r2SCAN0 predicts that ordered CsCd$_{0.5}$Hg$_{0.5}$Br$_3$ (P$\bar{3}$m1, trigonal) (remark: doubtful: it includes the strain energy of another functional's geometry) has a mixing energy relative to CsCdBr$_3$ and CsHgBr$_3$ in the P63/mmc structure of -0.288 meV atom⁻¹.